DFT results

Crystal  Symmetry  Theory  Result  experiment
monoclinic TlPuO4  P21/c, #14  r²SCAN shifted to the HSE06 gap  n_b(589 nm) 2.34; refractive index at 589 nm for light polarized at 42° to a 2.37; principal index of refraction at λ = 589 nm with vibration direction 45° from c 2.54  -
In(SeO3)F  P-1  r²SCAN shifted to the HSE06 gap  refractive index at 589 nm for light polarized at 31° to a 1.72; principal index of refraction at λ = 589 nm with vibration direction 20° from c 1.87; n(589 nm) at 30° from the b axis 1.88  -
monoclinic C26H20N2  C2, #5  r²SCAN+rVV10 shifted to the HSE06 gap  refractive index at 589 nm for light polarized at 38° to a 1.70; n_b(589 nm) 2.14; principal index of refraction at λ = 589 nm with vibration direction 50° from c 2.42  -
orthorhombic Rb2MgHF3  Immm, #71  r²SCAN shifted to the HSE06 gap  refractive index n_a at 589 nm 1.52; n_b(589 nm) 1.51; refractive index at 589 nm for light polarized along c 1.51  -
rhombohedral La2GeTe  R3m, #160  r²SCAN shifted to the HSE06 gap with spin–orbit coupling  real part of the refractive index at 589 nm with the electric field perpendicular to c 3.65; refractive index at 589 nm for light polarized along c 3.36  -
rhombohedral CaS2O6  R3, #146  r²SCAN+rVV10 shifted to the HSE06 gap  real part of the refractive index at 589 nm with the electric field perpendicular to c 1.59; refractive index at 589 nm for light polarized along c 1.57  -
monoclinic Cm4VO4Se4  C2/m, #12  r²SCAN shifted to the HSE06 gap  principal index of refraction at λ = 589 nm with vibration direction 7° from c 2.43; 589 nm index of refraction with vibration direction approximately normal to (100) 2.96; n_b(589 nm) 3.05  -
monoclinic C11H12N6O3  Cc, #9  r²SCAN+rVV10 shifted to the HSE06 gap  refractive index at 589 nm for light polarized at 31° to a 1.55; n_b(589 nm) 1.89; principal index of refraction at λ = 589 nm with vibration direction 50° from c 2.12  -
trigonal KBiCdCl6  P-31c, #163  r²SCAN+rVV10 shifted to the HSE06 gap  real part of the refractive index at 589 nm with the electric field perpendicular to c 1.91; refractive index at 589 nm for light polarized along c 1.87  -
TlPaBr6  C2/m  r²SCAN+rVV10 shifted to the HSE06 gap  n_b(589 nm) 2.02; refractive index at 589 nm nearly normal to the ab plane 2.05; refractive index at 589 nm for light polarized at 6° to a 2.11  -
tetragonal NaGdF4  I41/amd, #141  r²SCAN shifted to the HSE06 gap  real part of the refractive index at 589 nm with the electric field perpendicular to c 1.47; refractive index at 589 nm for light polarized along c 1.48  NaGdF4 (hexagonal, P-6): refractive index 1.483 (in the basal plane), refractive index 1.507 (along c)
CrV2O6  Pc  r²SCAN+U shifted to the HSE06 gap  n_b(589 nm) 3.24; principal index of refraction at λ = 589 nm with vibration direction 28° from c 3.43; refractive index at 589 nm for light polarized at 55° to a 4.08  -
triclinic KNiPaS4  P-1, #2  r²SCAN shifted to the HSE06 gap  refractive index at 589 nm nearly normal to the ab plane 2.52; n(589 nm) at 31° from the b axis 3.19; refractive index at 589 nm for light polarized at 22° to a 3.33  -
triclinic TlMoH2Cl8  P-1, #2  r²SCAN+U+rVV10 shifted to the HSE06 gap  refractive index at 589 nm for light polarized at 23° to a 2.44; principal index of refraction at λ = 589 nm with vibration direction 31° from c 2.58; n(589 nm) at 48° from the b axis 2.82  -
orthorhombic PbSnIBr3  Cmcm, #63  r²SCAN shifted to the HSE06 gap with spin–orbit coupling  refractive index n_a at 589 nm 2.60; n_b(589 nm) 2.50; refractive index at 589 nm for light polarized along c 2.70  -
CdUO4  Cmmm  r²SCAN shifted to the HSE06 gap  refractive index n_a at 589 nm 2.23; n_b(589 nm) 2.00; refractive index at 589 nm for light polarized along c 2.29  -
monoclinic Zn2(O2)F4  C2/m, #12  r²SCAN+rVV10 shifted to the HSE06 gap  refractive index at 589 nm for light polarized at 34° to a 1.46; n(589 nm) at 29° from the b axis 1.48; principal index of refraction at λ = 589 nm with vibration direction 11° from c 1.52  -
monoclinic CaCoP2O7  P21/c, #14  r²SCAN+U shifted to the HSE06 gap  index of refraction at 589 nm for light polarized perpendicular to the ab-plane 1.67; n_b(589 nm) 1.67; refractive index n_a at 589 nm 1.68  -
monoclinic Tl3Ac2NpS6  C2/m, #12  r²SCAN+rVV10 shifted to the HSE06 gap  index of refraction at 589 nm for light polarized perpendicular to the ab-plane 2.61; refractive index n_a at 589 nm 2.76; n_b(589 nm) 2.76  -
rhombohedral Fr3Cu3As2  R-3m, #166  r²SCAN+rVV10 shifted to the HSE06 gap  real part of the refractive index at 589 nm with the electric field perpendicular to c 3.15; refractive index at 589 nm for light polarized along c 2.94  -
orthorhombic (SF3)(BF4)  Pnma, #62  r²SCAN+rVV10 shifted to the HSE06 gap  refractive index n_a at 589 nm 1.41; n_b(589 nm) 1.47; refractive index at 589 nm for light polarized along c 1.48  -
HgSn2Br6  C2/m  r²SCAN+rVV10 shifted to the HSE06 gap  refractive index at 589 nm for light polarized at 19° to a 2.41; n_b(589 nm) 2.47; principal index of refraction at λ = 589 nm with vibration direction 16° from c 2.51  -
orthorhombic CaAgAsO4  Cmcm, #63  r²SCAN shifted to the HSE06 gap  refractive index n_a at 589 nm 1.82; n_b(589 nm) 1.87; refractive index at 589 nm for light polarized along c 1.86  -
triclinic C14H14BrNO  P-1, #2  r²SCAN+rVV10 shifted to the HSE06 gap  refractive index at 589 nm for light polarized at 34° to a 1.61; principal index of refraction at λ = 589 nm with vibration direction 24° from c 2.06; n(589 nm) at 39° from the b axis 2.55  -